{"formula": "gallium nitride", "case": "fluorine–manganese complex (F_{i}–Mn_{Ga}), charge -1, spin 2, about Cs symmetry, nucleus: Ga with 4 N at 1.94 to 1.95 Å, 3.19 Å from the atom with the most spin, mean of 2 alike", "xc": "PBEsol on HSE06 geometries", "remark": "the isotropic part lacks core polarization", "isotropic ⁶⁹Ga hyperfine coupling a [MHz]": 21.3, "axial ⁶⁹Ga hyperfine coupling b (A∥ = a + 2b) [MHz]": 1.22}